Simulation summary

DFT (r2SCAN) predicts that a Si dangling bond (backed by three Si, a centre of the Pb family) with P in place of the Si near the interface of structural model 3 of the Si(001)/SiO2 interface (0.9 Å into the Si from interface 1) (remark: one site in one model; shallow levels aren't counted) has a thermodynamically stable charge state across the entire band gap of Si of 0.00 e.